DFT results

low-density a-InGaZnO4 model with ρ = 5.53 g·cm⁻³, Ga atom (bonded to 4 O; 3.50 Å from the defect) at an O vacancy holding two H (charge 0; as two H on metals; the missing O was bonded to 1 In and 2 Ga; nearest metals Ga at 1.6 Å, In at 2.2 Å, Ga at 2.5 Å, Zn at 2.9 Å and Ga at 3.6 Å) by r²SCAN (remark: such values missed their lab check; a learned potential made the glass) → quadrupole coupling C_Q of ⁷¹Ga 12.4 MHz, field-gradient asymmetry η 0.70